Calculated properties

When YScSe$_{3}$ (space group R3c, No. 161) is calculated with r²SCAN+rVV10 shifted to the HSE06 gap, the RI (long-wavelength limit) is 2.67, the optical permittivity ε$_{opt}$ is 7.11, the refractive index n (λ = 589 nm) is 2.98, the long-wavelength Δn is 0.000, the birefringence at 589 nm is 0.030 and the energy at which direct absorption first reaches 1 per micrometre is 2.58 eV.
When SrPb$_{2}$S$_{3}$ (space group Immm, No. 71) is calculated with r²SCAN+rVV10, the electron band mass is 0.34 m_0.
When Rb$_{2}$PbGeO$_{4}$ (space group Pmmn, No. 59) is calculated with HSE, the calculated bandgap energy is 4.46 eV.
When Hf$_{4}$Ni$_{2}$Ga$_{5}$ (space group P2/m, No. 10) is calculated with r²SCAN, the number of 5d electrons per hafnium atom in filled states is 3.1, the normalized first moment of the occupied Hf 5d projected density of states about E$_{F}$ is -2.58 eV, the number of 3d electrons per nickel atom in filled states is 8.8, the normalized first moment of the occupied Ni 3d projected density of states about E$_{F}$ is -2.65 eV, the number of 4s electrons per gallium atom in filled states is 1.1 and the normalized first moment of the occupied Ga 4s projected density of states about E$_{F}$ is -6.82 eV.
When CrRu (space group P63/mmc) is calculated with r²SCAN, the volume per atom is 12.6 Å3/atom.
When Ta4ZnB (space group P4/mcc, #124) is calculated with r²SCAN, the C11 is 334 GPa, the C12 is 172 GPa, the C13 is 134 GPa, the C33 is 387 GPa, the C44 is 154 GPa and the C66 is 154 GPa.
When Y4Mo2Al3C3 (space group C2/c) is calculated with r²SCAN, the formation enthalpy is -0.42 eV per atom.
We ran r²SCAN on MnRu4Al3 (space group Pmmm) and found that its R at λ = 450 nm is 44 %, its R at λ = 550 nm is 45 %, its R at λ = 633 nm is 50 % and its R at λ = 650 nm is 52 %.